With r2SCAN+rVV10, we obtain for the etch step (*Si)2(*SiI)SiI + Cl(g) → (*Si)2SiICl + *SiI• (Cl• breaking the Si-Si dimer bond) on silicon (100)-(2×1) with a single iodine on each dimer atom (1.18 nm² cell) (remark: includes the strain of a crowded layer; without the halogen atom's spin-orbit coupling) a ΔZPE of adsorption before reaction of 0.02 eV. Calculations on the reaction H2(g) + Cl* → H* + HCl(g) (exchange with a surface group; the molecule's H atom bonds to the surface group's Cl atom, and the rest of the molecule stays on the surface) at a surface Ga atom on otherwise clean (10-10)-oriented GaN surface (a neighbouring N bears H, 1.32 nm² cell) with r2SCAN+rVV10 yield a zero-point correction to E_ads before reaction of 0.11 eV and a zero-point energy correction to the reaction energy from the separated reactants to the separated products of 0.07 eV. With r2SCAN+rVV10, we obtain for the reaction N-SiH3* + N2H4 → N-SiH2(NHNH2)* + H2 (co-reactant's ligand exchange; following N-H* + SiH3(NiPr2) → N-SiH3* + HNiPr2; the grafted Si is bonded to one NH of the surface) on β-Si3N4(0001) surface with 6.0 NH2/nm² and 6.0 NH/nm² (1.50 nm² cell) a zero-point correction to the adsorption energy of the unreacted molecule of 0.04 eV and a zero-point energy correction to the reaction energy (separated reactants to separated products) of -0.19 eV. Calculations on the reaction O-AlBr2* + H2O → O-AlBr(OH)* + HBr (co-reactant's ligand exchange; following O-H* + AlBr3 → O-AlBr2* + HBr; the grafted Al is bonded to one O and one OH of the surface) on α-cristobalite SiO2(101) with 4.9 single silanols per nm² (1.63 nm² cell) with r2SCAN+rVV10 (remark: includes a rearrangement of the surface) yield a zero-point correction to the adsorption energy of the unreacted molecule of 0.11 eV. Calculations on the etch step HCl(g) → Cl (on 1 In) + H (on 1 P) (HCl splitting its H-Cl bond, starting over In and P) on InP(110) (clean surface) (1.47 nm² cell) with r2SCAN+rVV10 yield a ΔZPE for reactant adsorption of 0.03 eV and a zero-point energy difference, product minus isolated reactants of 0.06 eV. With r2SCAN+rVV10, we obtain for the ligand transfer F* + NbCl5 → Cl* + NbFCl4, which hands Cl to a top Ga atom (originally bonded to 5 F) on 5-coordinated surface site of GaF3 (01-12) (2.01 nm² cell) a ΔZPE of adsorption before reaction of 0.03 eV. Calculations on the etch step (*C)3CH + HCl(g) → (*C)3CCl + H2(g) (HCl replacing H) on diamond(111), with one H on each top C atom (0.88 nm² cell) with r2SCAN+rVV10 yield a ΔZPE for reactant adsorption of 0 eV and a zero-point energy correction to the reaction energy from separated reactants to separated products of -0.21 eV. Calculations on the reaction OH* + MeSO3H → O3SMe* + H2O (surface group's replacement) on hydroxylated anatase TiO2(001) surface with a terminal OH density of 4.7 nm⁻² (1.28 nm² cell) with r2SCAN+rVV10 yield a zero-point correction to E_ads before reaction of 0.02 eV and a zero-point energy correction to the reaction energy from the separated reactants to the separated products of -0.03 eV. Calculations on the reaction O-Zr(NMe2)3* + H2O → O-Zr(NMe2)2(OH)* + HNMe2 (co-reactant's ligand exchange; following O-H* + Zr(NMe2)4 → O-Zr(NMe2)3* + HNMe2; the grafted Zr is bonded to one O and two OH of the surface) on hydroxylated hexagonal La2O3(0001) surface with 10.0 OH/nm² (1.20 nm² cell) with r2SCAN+rVV10 yield a zero-point correction to E_ads before reaction of 0.08 eV and a zero-point energy correction to the reaction energy from the separated reactants to the separated products of 0.08 eV.